At the rev-vdW-DF2 level, Sn<sub>2</sub>IrSr (Cmcm, no. 63) shows a volume per atom of 24.1 A^3/atom. At the r2SCAN meta-GGA level, Y4GeS4 (C2/m) shows a volume per atom of 25.3 A^3/atom.